Calculated properties

RPBE run on P diffusion along the Σ5(310)[001] STGB in fcc Cu (remark: the same calculation in r2SCAN missed its lab check) finished: Em of the substitutional P–Cu vacancy pair along [001] = 0.63 eV, Em of the substitutional P–Cu vacancy pair along [1-30] = 1.03 eV, migration activation energy Em of interstitial(cy) P parallel to [001] = 0.50 eV